Within HISS, interstitial H near the interface of SiO2 on Si0.5Ge0.5(001) strained to Si (2.1 Å into the Si0.5Ge0.5 from interface 1, bonded to 2 Si at charge +1, bonded to 1 Si at charge -1) (remark: one site in one model; shallow levels aren't counted; its depth differs with its charge) is found to have a thermodynamically stable charge state for E$_{F}$ at the Si$_{0.5}$Ge$_{0.5}$ valence band maximum of 1 e and a stable defect charge state at E$_{F}$ = E$_{C}$ of Si$_{0.5}$Ge$_{0.5}$ of -1 e. a Ge vacancy near the interface of pseudomorphic Si0.5Ge0.5 on Si(001) (2.1 Å into the Si0.5Ge0.5 from interface 1, at a site bonded to 2 Ge + 2 Si) was studied in r2SCAN (remark: one site in one model; shallow levels aren't counted), where its thermodynamically stable charge state for E$_{F}$ at the Si$_{0.5}$Ge$_{0.5}$ valence band maximum equals 0.00 e and its stable defect charge state at E$_{F}$ = E$_{C}$ of Si$_{0.5}$Ge$_{0.5}$ equals -2 e.